Calculated properties

* tetragonal Ti2NbW3O7 (P4mm, tetragonal): r²SCAN mass per unit volume 9.79 g/cc, signed distance to the hull of all other phases (positive above) 455 meV per atom, crystal binding energy relative to isolated atoms 6.56 eV atom⁻¹, density of states at the Fermi energy 0.48 per eV per atom
* trigonal Mg2SnCl6 (P-31m, trigonal): r2SCAN+rVV10 mass per unit volume 2.81 g/cc, signed distance to the hull of all other phases (positive above) 58 meV per atom, crystal binding energy relative to isolated atoms 3.50 eV atom⁻¹
* hexagonal KZnSb (P63/mmc, hexagonal): r²SCAN mass per unit volume 4.02 g/cc, signed distance to the hull of all other phases (positive above) -107 meV per atom, crystal binding energy relative to isolated atoms 2.15 eV atom⁻¹
* tetragonal YScSe4 (P4mm, tetragonal): optB86b-vdW mass per unit volume 5.81 g/cc, signed distance to the hull of all other phases (positive above) 71 meV per atom, density of states at the Fermi energy 0.19 per eV per atom
* trigonal Y3Pd2Pt4In3 (P-3m1, trigonal): GGA-PBEsol mass per unit volume 11.80 g/cc, density of states at the Fermi energy 0.47 per eV per atom
* hexagonal La2Ir2Br (P-6m2, hexagonal): r2SCAN+rVV10 mass per unit volume 9.14 g/cc, signed distance to the hull of all other phases (positive above) 36 meV per atom, crystal binding energy relative to isolated atoms 6.21 eV atom⁻¹, density of states at the Fermi energy 0.62 per eV per atom
* hexagonal LiYPd2P2 (P63/mmc, hexagonal): GGA-PBEsol mass per unit volume 6.63 g/cc, density of states at the Fermi energy 0.39 per eV per atom
* orthorhombic ZrNiSb (Pnma, orthorhombic): r²SCAN mass per unit volume 8.45 g/cc, signed distance to the hull of all other phases (positive above) 42 meV per atom, crystal binding energy relative to isolated atoms 4.98 eV atom⁻¹, density of states at the Fermi energy 0.48 per eV per atom
* LiTi3In2 (P4/mmm): r²SCAN mass per unit volume 5.63 g/cc, crystal binding energy relative to isolated atoms 3.58 eV atom⁻¹, density of states at the Fermi energy 0.586 per eV per atom
* tetragonal LiBaAlSb2 (I-4m2, tetragonal): r²SCAN mass per unit volume 4.89 g/cc, signed distance to the hull of all other phases (positive above) -25 meV per atom, crystal binding energy relative to isolated atoms 3.30 eV atom⁻¹
* YNi3B2 (P6/mmm), no spin: r²SCAN mass per unit volume 7.19 g/cc, crystal binding energy relative to isolated atoms 5.53 eV atom⁻¹, density of states at the Fermi energy 0.62 per eV per atom
* tetragonal Pd6SnTe2 (I4mm, tetragonal): r²SCAN mass per unit volume 9.84 g/cc, signed distance to the hull of all other phases (positive above) 17 meV per atom, crystal binding energy relative to isolated atoms 4.03 eV atom⁻¹, density of states at the Fermi energy 0.41 per eV per atom; vs observed: Pd6SnTe2 (kojonenite, I4/mmm): density 10.07 g/cm³ (calculated from X-ray cell)
* IrTe2 (C2/m): r²SCAN mass per unit volume 10.21 g/cc, signed distance to the hull of all other phases (positive above) -58 meV per atom, crystal binding energy relative to isolated atoms 4.23 eV atom⁻¹, density of states at the Fermi energy 0.17 per eV per atom; vs observed: IrTe2 (P-3m1): density 10.3 g/cm³ (X-ray density)
* orthorhombic MgNiAs (Pnma, orthorhombic): r²SCAN mass per unit volume 5.85 g/cc, signed distance to the hull of all other phases (positive above) 27 meV per atom, crystal binding energy relative to isolated atoms 3.58 eV atom⁻¹, density of states at the Fermi energy 0.46 per eV per atom
* rhombohedral TiWMoC3 (R3m, rhombohedral): r²SCAN mass per unit volume 9.76 g/cc, crystal binding energy relative to isolated atoms 7.28 eV atom⁻¹, density of states at the Fermi energy 0.102 per eV per atom
* orthorhombic Rb2LiNbO4 (Cmc21, orthorhombic): r²SCAN mass per unit volume 3.77 g/cc, signed distance to the hull of all other phases (positive above) 7 meV per atom, crystal binding energy relative to isolated atoms 5.05 eV atom⁻¹